Calculated properties

* rhombohedral potassium tantalum niobium oxide K2TaNbO6 [R3m]: MACE-MPA-0 (machine-learned potential) formation energy from the elements -2.71 eV/atom